At the DD-RSH-CAM level, Zn(Al) in AgAlSe2O8 (space group C2/m) (1 of 4 replaced) shows a total magnetization of the cell of 1 Bohr magnetons. According to MS1, Zr(Ba) (6-fold site) in palmierite-type barium orthovanadate (16.7% Zr-doped) has a total magnetization of the cell of 2 Bohr magnetons. At the TASK level, Va(Cr)[0] in RbCrC2O6 (space group R-3) (40-atom simulation cell) shows a total magnetization of the cell of 6.019 Bohr magnetons and a largest local magnetic moment (spin contribution) of 2.672 Bohr magnetons. According to r2SCAN, Mg(Li) in lithium peroxide (space group C2/m) (4.17% Mg-doped) has a total magnetization of the cell of 1 Bohr magnetons and a largest local magnetic moment (spin contribution) of 0.472 Bohr magnetons. According to PBEsol, Fe(Si) in HfPtSi (space group Pnma) (1 of 8 replaced) (remark: doubtful: the moment doesn't fit the electron count, so bands are partly filled on this k-mesh) has a total magnetization of the cell of 1.379 Bohr magnetons and a largest local magnetic moment (spin contribution) of 1.349 Bohr magnetons. At the LDA level, a neutral Cl-on-Se antisite in C3Se2Cl4 (space group P21/m) (36-atom cell) shows a total magnetization of the cell of 1 Bohr magnetons and a largest local magnetic moment (spin contribution) of 0.288 Bohr magnetons. At the r2SCAN level, Va(Sr)[0] in Sr2CrTaO6 (space group I4/m) (30-atom simulation cell) (remark: not the ground state) shows a total magnetization of the cell of 7 Bohr magnetons. At the PBEsol level, N(O) in Rb2PuO2Cl4 (space group C2/m) (12.5% N-doped) shows a total magnetization of the cell of 7 Bohr magnetons and a largest local magnetic moment (spin contribution) of 1.633 Bohr magnetons. According to TPSS, Va(P)[0] (site 2 of 3) in Al7P3As3Sb (space group Imm2) (28-atom simulation cell) (remark: doubtful) has a total magnetization of the cell of 0.092 Bohr magnetons and a largest local magnetic moment (spin contribution) of 0.007 Bohr magnetons. According to SCAN0, Bi(Se) (site 2 of 2) in CdZnSeTe (space group I212121) (1 of 8 replaced) (remark: doubtful) has a total magnetization of the cell of 0.000 Bohr magnetons and a largest local magnetic moment (spin contribution) of 0.000 Bohr magnetons. According to PBEsol, a neutral In vacancy (site 4 of 4) in In4Al4P3As5 (space group Cm) (32-atom cell) (remark: doubtful: the moment doesn't fit the electron count, so bands are partly filled on this k-mesh) has a total magnetization of the cell of 1.145 Bohr magnetons and a largest local magnetic moment (spin contribution) of 0.229 Bohr magnetons. At the r2SCAN level, W(Sb) in Ca2BiSbO6 (space group R-3) (1 of 4 replaced) shows a total magnetization of the cell of 1 Bohr magnetons and a largest local magnetic moment (spin contribution) of 0.447 Bohr magnetons. According to r2SCAN, a neutral Li interstitial in YUO4 (space group I41/amd) (24-atom cell) has a total magnetization of the cell of 5 Bohr magnetons and a largest local magnetic moment (spin contribution) of 1.400 Bohr magnetons. According to LDA, Sb(S) in Na2Al2SSe3 (space group C2) (1 of 6 replaced) has a total magnetization of the cell of 1 Bohr magnetons and a largest local magnetic moment (spin contribution) of 0.646 Bohr magnetons. According to TASK, Ga(Ge) in Sr3GeO5 (space group I4/mcm) (1 of 4 replaced) has a total magnetization of the cell of 1 Bohr magnetons and a largest local magnetic moment (spin contribution) of 0.203 Bohr magnetons. According to r2SCAN+D3(BJ)-ATM, Va(As)[0] (site 4 of 5) in In5Al3P3As5 (space group Pm) (32-atom simulation cell) has a total magnetization of the cell of 0.926 Bohr magnetons and a largest local magnetic moment (spin contribution) of 0.094 Bohr magnetons.